At the r2SCAN meta-GGA level, K2NaHgF6 (P21/c) shows a fully spin-polarised energy range at the top of the valence band of 0.23 eV and a width of the fully spin-polarized energy window above the CBM of 3.96 eV.